First-principles data

We ran r2SCAN on bcc Ag (+1.2% uniaxial strain along [001]) and found that its theoretical density is 10.31 g/cc, its average nearest-neighbour interatomic distance is 2.826 Å, its minimum distance from Ag to its nearest neighbors is 2.826 Å, its maximum distance from Ag to its first-shell neighbors is 2.826 Å and its mean lateral strain ε<sub>lat</sub> is -0.799 %. Experimentally, unstrained Ag (phase not stated) has a density of 10.5 g/cm³ (293 K, cubic). When AgCuCdSiS<sub>4</sub> (I-4) is calculated with MACE-MPA-0 (machine-learned potential), the B<sub>0</sub> is 61 GPa. When Co<sub>3</sub>AgCu<sub>4</sub> (Cm) is calculated with PBEsol, the volume is 12 Å3/atom. When LiBa<sub>2</sub>AgAs<sub>2</sub> (P-6m2) is calculated with N12, the hole effective mass m<sub>h</sub>* harmonically averaged over directions is 0.087 m₀, the arithmetic mean of the Voigt and Reuss shear moduli is 29.23 GPa, the Young's modulus (Voigt–Reuss–Hill average) is 71.18 GPa, the c<sub>11</sub> is 93.20 GPa and the c<sub>12</sub> is 23.93 GPa. We ran TPSSh on Ag<sub>2</sub>InAlS<sub>2</sub>TeSe (P1) and found that its calculated smallest direct gap is 1.532 eV. When Chevrel-phase Mo<sub>3</sub>Se<sub>4</sub> is calculated with WC, the calculated bandgap is 0.0 eV. When it is measured, the band gap is 0 eV (Chevrel phase, a metal, no gap). When Ba<sub>2</sub>Li<sub>6</sub>In (P-3m1) is calculated with HSE06, the average DOS within approximately ±0.2 eV of the Fermi level is 0.415 states/eV per atom, the c<sub>11</sub> is 25.40 GPa, the c<sub>12</sub> is 8.69 GPa, the c<sub>13</sub> is 10.93 GPa, the c<sub>33</sub> is 21.66 GPa and the c<sub>44</sub> is -2.66 GPa. We ran LDA on C<sub>12</sub>H<sub>24</sub>N<sub>2</sub>Te<sub>2</sub> (P-1) (remark: doubtful: it includes the strain energy of another functional's geometry) and found that its ΔH<sub>f</sub> is -0.2 eV per atom. We ran optPBE-vdW on Au<sub>2</sub>CoSn (Fm-3m) (remark: not the ground state) and found that its average DOS within approximately ±0.2 eV of the Fermi level is 0.919 states/eV per atom, its ⟨v<sub>F</sub>⟩ is 3.143 10⁵ m/s, its spin polarisation of the electronic states near the Fermi level is -64.37 % and its highest spin moment of any atom is 1.706 μB. We ran HSE06+BSE on Ba2CdZnO2S2 (P3m1) and found that its index of refraction n at a wavelength of 589 nm accounting for electron-hole attraction is 2.452. When CdHg4Te5 (I-4) is calculated with revTPSS, the ΔH<sub>f</sub> is -0.2 eV per atom. When Ti<sub>3</sub>PtS<sub>8</sub> (R-3m) (+4.5% biaxial strain in the (0001) plane) is calculated with HSE06+D3, the calculated bandgap is 1.1 eV. We ran MACE-MPA-0 (machine-learned potential) on Ga<sub>3</sub>Al<sub>5</sub>PAs<sub>7</sub> (Pm) and found that its volume is 23 Å3/atom. When Sn<sub>3</sub>Bi<sub>2</sub>Se<sub>6</sub> (P-31m) is calculated with r2SCAN, the volume is 30 Å3/atom. When Co<sub>8</sub>NiIr (P3m1) is calculated with r2SCAN, the average DOS within approximately ±0.2 eV of the Fermi level is 0.725 states/eV per atom, the spin polarisation of the electronic states near the Fermi level is -51.18 % and the highest spin moment of any atom is 1.894 μB. We ran PBEsol on EuCa2Sn4 (Immm) (remark: without LO-TO splitting) and found that its highest Γ-point phonon frequency is 197 1/cm. When Mg<sub>2</sub>CdZnO<sub>4</sub> (Pm) (-0.8% uniaxial strain along [100]) is calculated with PBEsol+D3, the volume is 13 Å3/atom. When ErCuO<sub>3</sub> (R-3c) is calculated with OFR2 (remark: not the ground state), the magnetization M is 0.6 μ_B/atom. When TaTe<sub>2</sub> (R-3m) is calculated with BEEF-vdW, the ΔH<sub>f</sub> is -0.3 eV per atom. When ZrPt<sub>2</sub>S<sub>3</sub>Se<sub>3</sub> (P3m1) is calculated with r2SCAN+D3(BJ), the ΔH<sub>f</sub> is -0.8 eV per atom. We ran HSE06 on BaSr<sub>3</sub>SeTe<sub>3</sub> (Amm2) (remark: doubtful) and found that its conduction-band effective mass is 0.36 m₀. When CsRb<sub>2</sub>RhO<sub>4</sub> (I-4m2) (-3% uniaxial strain along [001]) is calculated with CHGNet 0.3.0 (machine-learned potential), the volume is 23 Å3/atom. When MnS<sub>6</sub>F<sub>2</sub> (C2/m) (-3.6% biaxial strain in the (010) plane) is calculated with HSE06, the highest spin moment of any atom is 4.220 μB. When Pd<sub>4</sub>AuCuSn<sub>4</sub> (Pm) (+2.4% uniaxial strain along [010]) is calculated with HSE06, the volume is 19 Å3/atom.